Computed values

Task: estimate the vdW-DF-cx result for a vanadium dopant on a Zr site in ZrTa₂C₃ in P3̄m1, #164 (sublattice concentration 1/4) (remark: doubtful: it includes the strain energy of another functional's geometry).
Answer: substitution energy 1.71 eV

Task: estimate the PBEsol result for a Ti dopant on a Mo site (Ti_{Mo}) in Ta₂W₂Mo in R3m, #160 (sublattice concentration 1/7).
Answer: density of states within about 0.4 eV of the Fermi level 0.587 states/eV per atom

Task: estimate the PBEsol result for a neutral vacancy on the Ga sublattice (V_{Ga}) (site 3 of 5) in ordered Ga₀.₆₂₅Al₀.₃₇₅As in P3m1, #156 (48-atom simulation cell, with respect to the elemental phases) (remark: doubtful: it includes the strain energy of another functional's geometry).
Answer: formation energy 3.62 eV

Task: estimate the PBEsol result for Br substituting for S in Zn2SSe in Pmn21 (1 in 8).
Answer: substitution energy 1.86 eV

Task: estimate the PBEsol result for Si₄C₃Sn in Pm, #6.
Answer: density of states within about 0.4 eV of the Fermi level 0.249 states/eV per atom

Q: What does PBEsol give for AuSbV2O7 in C2?
A: The lattice constant a is 7.366 Å, the lattice constant b is 8.772 Å, the lattice constant c is 5.205 Å and the β of the conventional cell is 102.9 °.

Task: estimate the r2SCAN result for a slab model of the (110) surface of LaAlGe (approximately 8 Å thick, with In on the outermost Al sites).
Answer: work function 3.66 eV

Task: estimate the PET-MAD-S 1.6 (machine-learned potential) result for Zr₃CN₂ in Immm, #71.
Answer: bulk modulus 215 GPa

Task: estimate the WC result for a neutral S vacancy (next to 2 Hf and 1 Zr) in a sheet of Hf2ZrS3Se3 (27-atom cell) (remark: doubtful).
Answer: work function 4.89 eV

Q: What does PBE+D3(BJ) give for a 2D sheet of ordered InSe₀.₅S₀.₅ in R3m, #160 (4 layers thick)?
A: The calculated smallest direct gap is 0.787 eV.

Task: estimate the PBEsol result for LaO in Fm3̄m, #225.
Answer: volume 16.5 Å³/atom

Task: estimate the r²SCAN+SOC result for a Lu dopant on a Ca site (Lu_{Ca}) in Ca₃NbO₄ in Pm3̄m, #221 (sublattice concentration 1/12).
Answer: density of states within about 0.4 eV of the Fermi level 0.397 states/eV per atom